{"compound": "slab model of the orthorhombic Pca21 HfO2 (001) surface (free-standing, 6 cation layers)", "system": "polar axis c, 1×2 cell, with 2 × (OH⁻ added on the positive face and H⁺ added on the negative face), doped with 1 La for Hf and 1 interstitial H per 52 Å² cell, dopants in the outermost cation layer at the polarization's negative face", "method": "LDA on r2SCAN+rVV10 geometries", "remark": "not checked against measurements; sensitive to the arrangement of H", "change in vacuum-level discontinuity on dopant incorporation (surface with positive polarization charge minus surface with negative polarization charge) [eV]": 0.46}